Computed values

## amorphous HfF4, ligand transfer F* + SiCl4 → Cl* + SiFCl3, which hands Cl to a top Hf atom (originally bonded to 6 F), 1.39 nm² cell
r2SCAN+rVV10 results
remark: one site of one small amorphous model
new Cl–Hf bond length in the product: 2.32 Å

## amorphous HfO2 with 6.7 F per nm², ligand transfer F* + SOCl2 → Cl* + SOFCl, which hands Cl to a top Hf atom (originally bonded to 5 F and 1 O), 1.19 nm² cell
r2SCAN+rVV10 results
remark: one patch of a glass that a learned potential made; the surface is metastable, as it has a lower form
new Cl–Hf bond length in the product: 2.35 Å